Simulation summary

When a (100) film of CsAgBr2 (about 10 Å thick, with Au for the outermost Ag) is calculated with HSEsol, the theoretical Eg^dir is 3.783 eV.
When CrAsTe (Pca2₁) is calculated with HSE06, the theoretical band gap Eg is 1.07 eV.